When GaHf₃ in No. 221 is calculated with r²SCAN, the formation enthalpy is -0.26 eV/atom.

We ran r²SCAN on AlCuNa₂F₇ in No. 74 and found that its formation enthalpy is -3.02 eV/atom.

We ran r²SCAN on PdAg4Au4 in I4/mmm and found that its formation enthalpy is -0.09 eV/atom.

We ran r²SCAN on Rb3Ta3O6(BO3)2 in P-62m and found that its formation enthalpy is -2.85 eV/atom.

We ran r²SCAN on ordered Mg₀.₂Zn₀.₈Au in No. 123 and found that its formation enthalpy is -0.30 eV/atom.

We ran r²SCAN on Ti4SnC3 in P63/mmc and found that its formation enthalpy is -0.91 eV/atom.

We ran r²SCAN on Bi6GaO12 in R-3 and found that its formation enthalpy is -1.18 eV/atom.

We ran r2SCAN+U on NbNiSr₂O₆ in No. 87 and found that its formation enthalpy is -2.72 eV/atom.